- TaNbPd6 (P-6m2), -1% biaxial strain in the (11-20) plane: hybrid DFT (HSE06) density of states within about 0.2 eV of the Fermi energy 0.385 states/eV per atom
- Cd2MgSe3 (P3m1), with the lattice vectors of MgCd2S3: DFT (r2SCAN) reciprocal of the direction-averaged inverse hole effective mass 0.350 mₑ
- CrCaO4 (Imma): PET-OMAD-S (machine-learned potential) θD from elastic constants 354.2 K
- C18H8N4O2 (P21/c), at 1 GPa: rVV10 softest optical mode frequency at q = 0 (negative if unstable) 33.43 cm^-1